Simulation summary

With DFT (PBEsol), we obtain for O3-LiCoO₂ a lowest zone-centre optic mode frequency (negative when imaginary) of 247.1 1/cm.

Calculations on MnCoNi6 (space group R-3m) with DFT (PBE) (remark: doubtful: it includes the strain energy of another functional's geometry) yield an E_f of 0.07 eV per atom.

Calculations on In3PAs2 (space group Imm2) with SevenNet-0 (machine-learned potential) yield a volume per atom of 28.3 Å³/atom.

Calculations on trigonal Ag₂PdAl (space group No. 156) (at 2.5 GPa) with LAK (remark: doubtful) yield a mean Fermi velocity ⟨v_F⟩ of 7.916 10⁵ m/s.

With HSE06 hybrid DFT, we obtain for cubic RbCl (space group No. 221) (+3% biaxial strain in the (111) plane) a computed min. direct gap of 6.023 eV. When unstrained RbCl (Fm-3m) is measured, the band gap is 8.3 eV.

Calculations on TaNbSe8 (space group P422) with SCAN yield an average DOS within approximately ±0.2 eV of the Fermi level of 0.242 states/eV per atom.

With DFT (PBEsol), we obtain for orthorhombic NaLiB₂F₈ (space group No. 38) (-0.5% biaxial strain in the (010) plane) (remark: doubtful) an orientationally averaged effective hole mass (harmonic average) of 6.088 mₑ.

Calculations on TiWSi4 (space group Amm2) with PET-MAD-S 1.6 (machine-learned potential) yield a lowest zone-centre optic mode frequency (negative when imaginary) of 140.3 1/cm.

With PET-OMat-S (machine-learned potential), we obtain for hexagonal Rb₄PCl (space group No. 187) (at 0.5 GPa) a volume per atom of 36.7 Å³/atom.

With MACE-MPA-0 (machine-learned potential), we obtain for tetragonal CaCdHg₆S₈ (space group No. 111) a bulk elastic modulus of 46 GPa.

With DFT (PBEsol), we obtain for Ga7AlN3As5 (space group Cm) an average DOS within approximately ±0.4 eV of the Fermi level of 0.115 states/eV per atom.

With DFT (PBE), we obtain for monoclinic LiScN₂O₇ (space group No. 5) a lowest zone-centre optic mode frequency (negative when imaginary) of -407.8 1/cm, a mean high-frequency relative permittivity of 4.351 and a zero-frequency electronic refractive index (directional average) of 2.086.

With MACE-MPA-0 (machine-learned potential), we obtain for TaNb3O8 (space group C2/m) a lowest zone-centre optic mode frequency (negative when imaginary) of -165.6 1/cm.

With r2SCAN+D3(BJ), we obtain for hexagonal GaBNAs (space group No. 187) a volume per atom of 17.5 Å³/atom.

Calculations on monoclinic In₄PAs₂Sb (space group No. 8) (-2.25% biaxial strain in the (001) plane) with HSE03 (remark: doubtful: the step to a band edge, which was taken from another method's bands, may not hold here) yield a computed E_gap of 0.00 eV.

With PET-OMat-S (machine-learned potential), we obtain for tetragonal PbTiO₃ (+2.4% uniaxial strain along [100]) an energy difference ΔE with respect to the unstrained lattice of 2.932 meV per atom and a uniaxial stress (+ tensile, − compressive) of 2.812 GPa.

Calculations on trigonal GaAlAs₂ (space group No. 156) with DFT (PBEsol) yield a bulk elastic modulus of 71 GPa.

Calculations on tetragonal LaAuAl₃ (space group No. 107) with SevenNet-0 (machine-learned potential) (remark: without LO-TO splitting) yield a highest optical phonon frequency at Γ of 317 1/cm.

With GW (G0W0 from PBE), we obtain for trigonal WMoSTe₃ (space group No. 156) a computed E_gap of 0.88 eV.

With r2SCAN+rVV10, we obtain for monoclinic WReS₂Te₂ (space group No. 6) (remark: doubtful: it includes the strain energy of another functional's geometry) an E_f of -0.37 eV per atom.

With DFT (PBE), we obtain for trigonal CaCd₂As₂ (space group No. 164) an a of 4.452 Å, a lattice parameter c of 7.228 Å, a density of 5.552 g cm⁻³, an average nearest-neighbor distance of 2.807 Å, a smallest first-neighbour distance of arsenic of 2.739 Å and a maximum distance from As to its first-shell neighbors of 3.081 Å. In the lab, it shows a = 4.391, c = 7.184 Å (CaAl2Si2 type, X-ray diffraction) and a density of 5.74 g/cm³ (CaAl2Si2 type, X-ray density, X-ray diffraction).

With PET-OMat-S (machine-learned potential), we obtain for rhombohedral La₂FeAlO₆ (space group No. 148) a Hill shear modulus of 89.02 GPa and a modulus of elasticity (Hill average) of 182.6 GPa.

With EAM (force field), we obtain for trigonal Ti₂Ta (space group No. 156) a bulk elastic modulus of 132 GPa.

With WC, we obtain for orthorhombic CdHg₂Te₃ (space group No. 44) a computed E_gap of 0.00 eV.